Computed values

Crystal; System; Theory; Remark; Lower limit of the common logarithm of the Ru(0001)-to-SiO₂ uptake-rate ratio at 150 °C; Lower limit of the common logarithm of the Ru(0001)-to-SiO₂ uptake-rate ratio at 250 °C; Lower limit of the common logarithm of the Ru(0001)-to-SiO₂ uptake-rate ratio at 350 °C; log10(uptake rate on Ru(0001) / uptake rate on SiO₂) at 150 °C, upper limit; log10(uptake rate on Ru(0001) / uptake rate on SiO₂) at 250 °C, upper limit; log10(uptake rate on Ru(0001) / uptake rate on SiO₂) at 350 °C, upper limit
bare Ru(0001) as against amorphous SiO₂ with 4.1 × 10¹⁴ OH/cm²; "initial uptake of (benzene)(1,3-cyclohexadiene)ruthenium after the inhibitor acetylacetone (enol) (100 Pa; a layer with a one-molecule gap in each cell wherever it stays), precursor at 10 Pa"; transition-state theory on r2SCAN+rVV10 (no better than guessing on published processes); "this method missed its lab check on sticking probabilities; first steps on ideal surfaces, not a film's selectivity; one patch of a glass that a learned potential made; the limits are for a further step that takes 1 s or no time; the slab has a lower form; this approach missed its lab check on selectivity; uptake on Ru(0001) is rough; uptake on SiO2 may be too low"; -0.7; -2.1; -1.7; 4.2; 7.1; 9.0